1. TiMoAgAl (space group No. 47): DFT-HSE06 (remark: doubtful: it includes the strain energy of another functional's geometry) ΔH$_f$ -0.13 eV/atom